BeSe(110) (F-43m)/CuAlS2(110) (I-42d) interface by r²SCAN+rVV10 => work of separation per unit interface area 1.43 J/m2, distance between the closest film and substrate atoms 2.07 Å, potential energy step across the interfacial dipole layer -0.08 eV
PbS(110) (Fm-3m)/Ge3N4(10-10) (P31c) by r²SCAN+rVV10 with HSE06 band edges => VBM of PbS relative to Ge3N4 0.70 eV
Sr3Tc/amorphous SiO2 by r2SCAN (remark: a learned potential made the glass) => metal gate effective work function 2.840 eV, vacuum work function of the separated metal slab 2.506 eV
Ag0.5K0.5TaO3/CaZrO3 heterostructure grown on SrTiO3(001) by a dielectric-dependent hybrid + SOC => VBM of Ag0.5K0.5TaO3 relative to CaZrO3 0.635 eV, calculated band gap Eg of Ag0.5K0.5TaO3 3.496 eV, calculated band gap Eg of CaZrO3 6.229 eV